Within SevenNet-0 (machine-learned potential), Mn5Ni (space group Amm2, no. 38) is found to have an E_form of 0.0 eV/atom.